First-principles data

CaNiSiGe₂ [I4mm], (100) face, thickness t = 6.3 Å by GGA-PBEsol => work function 4.18 eV
FeCo₃ [P-3m1], (10-10) face, thickness t = 10.6 Å by GGA-PBEsol (remark: doubtful) => work function 4.82 eV
Mn₃Co, thin film exposing the (0001) face, thickness ≈ 8 Å by GGA-PBEsol => work function 5.13 eV
LaNi₂Zn₅, thin film exposing the (010) face, approximately 7 Å thick, indexed in the ordered unit cell, with Cd on the outermost Zn sites by SCAN+rVV10 => work function 3.86 eV
Ta₆Al₇, thin film exposing the (10-11) face, approximately 13 Å thick, with Ge on the outermost Al sites by GGA-PBEsol => work function 4.00 eV
Ta₂Rh₂In, thin film exposing the (001) face, approximately 8 Å thick, indexed in the ordered unit cell, with Mo on the outermost Ta sites by rVV10 => work function 4.73 eV
Mg₂HfZn₃ [P4/mmm], (101) face, thickness t = 12.0 Å by r²SCAN => work function 4.03 eV
La₂Y₃ [R-3m], (10-11) face, thickness t = 9.3 Å by vdW-DF2 => work function 2.26 eV
Sc₃CuZn₃Si₂ [P-62m], (10-10) face, thickness t = 11.1 Å by r2SCAN+D3(BJ) => work function 3.44 eV
Sr₃Au₂Sn₂ [C2/m], (001) face, thickness t = 15.1 Å by optB88-vdW => work function 3.35 eV
VMo₁₁ [Immm], (001) face, thickness t = 19.8 Å by GGA-PBEsol => work function 4.64 eV
Ca₃Pd₂Au, thin film exposing the (110) face, approximately 7 Å thick, with Cu on the outermost Au sites by HSE => work function 3.08 eV
Ir3CuAl4 [P4/mmm], (110) surface, 4.2 Å film by HSE => work function 4.95 eV
ReFeP, (010) film, about 8 Å thick, with Ru for the outermost Fe by r²SCAN => work function 4.94 eV
La₆RuTe₅ [C2/m], (010) face, thickness t = 13.4 Å by r²SCAN => work function 3.04 eV
La6RhCo2 [P-31m], (11-20) surface, 13.9 Å film by r²SCAN => work function 2.57 eV